First-principles data

α-cristobalite SiO2(101) with 4.9 single silanols per nm², etch step (*O)SiF3 + H2O(g) + H2O(g) → *OH + H2O(g) + SiF3(OH)(g) (H2O breaking the last Si-O back bond, with a second H2O as the proton's relay; once the site has reacted with 2 HF), 1.63 nm² cell
functional: rev-vdW-DF2//r²SCAN+rVV10
remark: not checked against measurements
E_coads (both molecules before reaction, negative when bound): -1.40 eV
E_rxn (non-interacting products minus non-interacting reactants): 0.13 eV
reaction energy ΔEr (free reactants to adsorbed products, desorption excluded): -0.96 eV
E_des (both gaseous products together): 1.09 eV

β-Si3N4(0001) with 6.0 × 10¹⁴ NH2/cm² and 6.0 × 10¹⁴ NH/cm², etch step (*N)2(*NH)SiF + HCl(g) + NH3(g) → (*N)2SiClF···*NH2 + NH3(g) (HCl adding across the Si-N back bond (to *NH), with NH3 as the proton's relay), in-plane cell area of 1.50 nm²
functional: HSE06-D3(BJ)//r²SCAN+rVV10
remark: not checked against measurements; a proton is already shared or passed in the adsorbed state
E_coads (both molecules before reaction, negative when bound): -1.75 eV

rutile GeO2(110) fluorinated to 5.6 terminal F and 5.6 bridging F per nm², etch step *GeF2 + *O + HF(g) + H2O(g) → *GeF2-F + *O-H + H2O(g) (HF splitting its H-F bond over GeF2 and O, with H2O as the proton's relay), before the step the site Ge has bonds of 1.84, 1.84, 1.86 and 1.86 (to O) and 1.92 and 1.92 Å (to F), 1.07 nm² slab cell
functional: rev-vdW-DF2//r²SCAN+rVV10
remark: not checked against measurements; sensitive to the slab's thickness
E_coads (both molecules before reaction, negative when bound): -0.81 eV

a-Si2N2O (1.7 NH2 nm⁻², 3.4 OH nm⁻², 3.4 NH nm⁻²), etch step (*NH)2(*O)Si(OH) + HF(g) + NH3(g) → (*NH)(*O)SiF(OH) + *NH2 + NH3(g) (HF breaking the Si-N back bond, with NH3 as the proton's relay), Si site with initial bond lengths Si-O 1.62, 1.66 Å and Si-N 1.70, 1.73 Å, breaking the 1.73 Å bond, 1.18 nm² cell
functional: rev-vdW-DF2//r²SCAN+rVV10
remark: not checked against measurements; a proton is already shared or passed in the adsorbed state; one patch of a glass that a learned potential made; one site of one small amorphous model; the surface is metastable, as it has a lower form
E_coads (both molecules before reaction, negative when bound): -1.79 eV

GaN(0001):Cl (3 Cl per 4 top Ga), etch step *GaCl2 + *N + HF(g) + HF(g) → *GaCl2-F + *N-H + HF(g), where F is shared with Ga and Ga (HF splitting its H-F bond over GaCl2 and N, with a second HF as the proton's relay), cell area 1.05 nm²
functional: rev-vdW-DF2//r²SCAN+rVV10
remark: not checked against measurements; the polar slab has an unscreened field
E_coads of both molecules before reaction (negative if bound): -0.72 eV

hydroxylated α-Al2O3(1-102), with 4.1 terminal OH and 4.1 bridging OH per nm², etch step *Al + *OH + HF(g) + NH3(g) → *Al-F + H2O(g) + NH3(g) (HF turning OH into H2O, with NH3 as the proton's relay), 1.22 nm² cell
functional: HSE06-D3(BJ)//r²SCAN+rVV10
remark: not checked against measurements
E_coads (both molecules before reaction, negative when bound): -2.52 eV
E_rxn (non-interacting products minus non-interacting reactants): -0.22 eV
reaction energy ΔE at the most favourable site found (isolated reactants to isolated products): -0.52 eV
reaction energy ΔEr (free reactants to adsorbed products, desorption excluded): -2.86 eV

hydroxylated wurtzite ZnO(10-10), with 3.0 terminal OH, 3.0 bridging OH and 3.0 H2O per nm², etch step *Zn + *OH + HF(g) + H2O(g) → *Zn-F + H2O(g) + H2O(g) (HF turning OH into H2O, with H2O as the proton's relay), in-plane cell area of 1.34 nm²
functional: HSE06-D3(BJ)//r²SCAN+rVV10
remark: not checked against measurements
E_coads (both molecules before reaction, negative when bound): -1.30 eV
E_rxn (non-interacting products minus non-interacting reactants): -0.31 eV
reaction energy ΔEr (free reactants to adsorbed products, desorption excluded): -1.24 eV
E_des (both gaseous products together): 0.93 eV

zinc-blende ZnS (110) carrying a H2S per top Zn, a third of them as dissociated SH and H, etch step *Zn + *SH + HF(g) + H2O(g) → *Zn-F + H2O(g) + H2S(g) (HF turning SH into H2S, with H2O as the proton's relay), cell area 1.22 nm²
functional: RPBE//r²SCAN+rVV10
remark: not checked against measurements; the reference surface relaxed to a lower form
E_coads of both molecules before reaction (negative if bound): -0.51 eV
ΔE_rxn (separated reactants → separated products, most favourable site found): -0.08 eV

Si(111), with one OH on each top Si atom, etch step (*Si)3Si(OH) + H2O(g) + H2O(g) → (*Si)2Si(OH)2 + *SiH + H2O(g) (H2O breaking the Si-Si back bond, with a second H2O as the proton's relay), 1.15 nm² cell
functional: rev-vdW-DF2//r²SCAN+rVV10
remark: not checked against measurements
E_coads (both molecules before reaction, negative when bound): -1.69 eV
E_rxn (non-interacting products minus non-interacting reactants): -0.28 eV
reaction energy ΔE at the most favourable site found (isolated reactants to isolated products): -0.45 eV
reaction energy ΔEr (free reactants to adsorbed products, desorption excluded): -1.05 eV

Si0.5Ge0.5(100)-(2×1), with one H on each dimer atom, etch step (*Ge)(*Si)Si(OH)2 + H2O(g) + H2O(g) → (*Si)Si(OH)3 + *GeH + H2O(g) (H2O breaking the Si-Ge back bond, with a second H2O as the proton's relay; once the site has reacted with 1 H2O), at the Si that starts bonded to O at 1.64, O at 1.65, Si at 2.36 and Ge at 2.40 Å, whose 2.40 Å bond breaks, 1.22 nm² cell
functional: rev-vdW-DF2//r²SCAN+rVV10
remark: not checked against measurements; one random arrangement of the alloy
E_coads (both molecules before reaction, negative when bound): -1.04 eV
E_rxn (non-interacting products minus non-interacting reactants): -0.52 eV
reaction energy ΔEr (free reactants to adsorbed products, desorption excluded): -0.82 eV
E_des of the gaseous product: 0.30 eV

Ge(100)-(2×1) fully covered by OH–Ge–Ge–H dimers, all oriented the same way within the row, etch step (*Ge)2(*GeH)Ge(OH) + HF(g) + HF(g) → (*Ge)2(*GeH)GeF + HF(g) + H2O(g) (HF replacing OH, with a second HF as the proton's relay), reacting Ge with initial Ge–O 1.80 Å and Ge–Ge 2.44, 2.45, 2.52 Å, 1.80 Å bond cleaved, 1.28 nm² supercell
functional: rev-vdW-DF2//r²SCAN+rVV10
remark: not checked against measurements
E_coads (both molecules before reaction, negative when bound): -1.63 eV
E_rxn (non-interacting products minus non-interacting reactants): -0.28 eV
reaction energy ΔEr (free reactants to adsorbed products, desorption excluded): -1.22 eV
E_des (both gaseous products together): 0.93 eV